Simulation summary

Rb<sub>2</sub>Li<sub>2</sub>GeO<sub>4</sub> (P-1, no. 2); r²SCAN; electronic part of the relative permittivity (ε<sub>el</sub>): 2.74; ionic dielectric constant: 5.77; refr. index: 1.65; birefringence Δn: 0.026; reflectance R (hν < E<sub>g</sub>): 0.061; electronic polarisability: 11.8 Å³ per formula unit
CaCl2·2H2O (Pbcn); HSE; electronic part of the relative permittivity (ε<sub>el</sub>): 2.42; refr. index: 1.56; birefringence Δn: 0.008; reflectance R (hν < E<sub>g</sub>): 0.047; electronic polarisability: 9.72 Å³ per formula unit
potassium manganese chloride (P4/mbm, no. 127); HSE; electronic part of the relative permittivity (ε<sub>el</sub>): 2.95; refr. index: 1.72; birefringence Δn: 0.005; reflectance R (hν < E<sub>g</sub>): 0.070; electronic polarisability: 11.8 Å³ per formula unit
SrV<sub>4</sub>O<sub>9</sub> (P4/n, no. 85); HSE; electronic part of the relative permittivity (ε<sub>el</sub>): 3.52; refr. index: 1.88; birefringence Δn: 0.006; reflectance R (hν < E<sub>g</sub>): 0.093; electronic polarisability: 20.2 Å³ per formula unit